{"formula": "initially clean Mo(110) with 1.2 S atoms added per nm²", "case": "recoil ejection of Mo from the surface, single MD trajectory, 7.748 eV outward normal recoil of Mo (10 Mo-Mo, 1 Mo-S surface bonds, depth 1.66 Å below the top atom), cell area 0.84 nm², 0 K", "xc": "r²SCAN molecular dynamics", "magnetic moment within the Mo's atomic spheres (at 14.56 fs) [μB]": 0.00, "magnetic moment within the Mo's atomic spheres (at 27.2 fs) [μB]": 1.84, "magnetic moment within the Mo's atomic spheres (at 44.22 fs) [μB]": 2.97, "magnetic moment within the Mo's atomic spheres (at 63.65 fs) [μB]": 3.75, "magnetic moment within the Mo's atomic spheres (at 82.48 fs) [μB]": 4.10, "magnetic moment within the Mo's atomic spheres (at 112.13 fs) [μB]": 4.33}